[MACE-MPA-0 (machine-learned potential)] IrPtCoAl3 in P4mm (remark: doubtful: it relaxed to a cell whose proportions differ from the given one's by over 8%; without LO-TO splitting): highest-frequency Γ mode without LO–TO splitting = 363 cm-1
[PBE] zinc monosulfide in P63mc, under biaxial strain of +2% in the (0001) plane: direction-averaged hole mass m_h (harmonic mean) = 0.398 m₀ [experimental value: unstrained ZnS (phase not stated): hole mass 0.58 m_e]
[PBEsol] HfNbTi2O8 in Cmm2: net spin moment = 0.1 μB per atom
[PBE] Zn6S5Te in Cm, +1% strain applied along the [100] axis: a-axis lattice constant = 20.66 Å, b-axis length = 3.929 Å, cell parameter along the c axis = 6.828 Å, D_calc = 4.333 g/cc, average nearest-neighbor distance ⟨d_NN⟩ = 2.382 Å, minimum first-shell coordination distance d_min of Zn = 2.328 Å
[WC] TaAg3 in Pm-3m, keeping the TaIr3 lattice: density of states N(E) averaged over approximately E_F ± 0.2 eV = 1.628 states/eV per atom, ⟨v_F⟩ = 2.226 10⁵ m/s
[GW (G₀W₀@PBE)] rock salt zinc monoxide: calculated energy band gap = 2.0 eV [experimental value: ZnO (wurtzite, P63mc): band gap 3.35 eV (300 K, direct)]
[GFN1-xTB (tight binding)] WNb3S7Se in P3m1, at 6 GPa: volume per atom = 15 Å^3/atom
[MACE-MPA-0 (machine-learned potential)] La2FeAlO6 in I4/m, under biaxial strain of -3% in the (110) plane: volume per atom = 11 Å^3/atom
[LDA] NiCuSn2 in Pnnm: density of states N(E) averaged over approximately E_F ± 0.2 eV = 0.436 states/eV per atom
[PBE] PdNiSi in P-62m: a-axis lattice constant = 6.154 Å, cell parameter along the c axis = 3.507 Å, D_calc = 8.367 g/cc, average nearest-neighbor distance ⟨d_NN⟩ = 2.380 Å
[GW (G₀W₀@PBE)] yttrium monoaluminate in R-3c, under biaxial strain of +2.25% in the (0001) plane: calculated energy band gap = 6.7 eV
[PBE] BiRuAl2O6 in R3: D_calc = 7.067 g/cc, average nearest-neighbor distance ⟨d_NN⟩ = 1.952 Å, a-axis lattice constant = 5.248 Å, cell parameter along the c axis = 13.60 Å, average distance from the Al site to the atoms in its nearest-neighbour shell = 1.926 Å
[HSE06] Hf4SSe7, 2D sheet: calculated energy band gap = 1.4 eV
[PBEsol] BAl3Sb4 in Pmm2: density of states N(E) averaged over approximately E_F ± 0.2 eV = 0.327 states/eV per atom
[PBEsol] ramsdellite MnO2 in Pnma: formation energy from the elements = -1.8 eV atom⁻¹ [experimental value: formation enthalpy -520.1 kJ/mol, or -1.797 eV/atom (orthorhombic, 298 K)]
[PBE] Pb3HfSn2O9 in Cmmm: formation energy from the elements = -1.8 eV atom⁻¹